SOGGA11 predicts that the Sc-Ti-Ag compound ScTi$_3$Ag$_4$ in No. 107 (with the lattice vectors of Zr$_3$ScAg$_4$) has a density of states N(E) averaged over approximately E$_F$ ± 0.2 eV of 0.854 states/eV per atom. r²SCAN gives Sr5Se4Te in Immm (+2.4% uniaxial strain along [001]) a static dielectric constant of 11.2. BLYP+D3(BJ) gives AlIn$_6$As$_6$P in No. 160 (remark: doubtful: it includes the strain energy of another functional's geometry) a ΔH$_f$ of -0.28 eV atom⁻¹. HSE gives GaInCu$_2$Se$_2$Te$_2$ in No. 5 ((001) in-plane biaxial strain of -1.5%) a theoretical E$_{gap}$ of 0.99 eV. r²SCAN predicts that eta-Sn$_4$Au in No. 68 (under uniaxial strain of +3% in the [100] direction, other dimensions fixed) has a min. optical phonon freq. at Γ (imag. as negative) of 28.28 cm-1. r²SCAN predicts that the Pd-Zn compound Pd$_5$Zn in No. 12 has a density of states N(E) averaged over approximately E$_F$ ± 0.4 eV of 1.075 states/eV per atom. r²SCAN predicts that Cs$_2$AgRhCl$_6$ (cesium silver rhodium chloride) in No. 225 (remark: doubtful) has a one-third of the trace of the high-frequency dielectric tensor of 4.759 and a n$_{avg}$ (long-wavelength limit, mean over directions) of 2.182. PET-MAD-S 1.6 (machine-learned potential) predicts that monoclinic RbPCl6 in C2/m, no. 12 has a min. optical phonon freq. at Γ (imag. as negative) of 36.49 cm-1.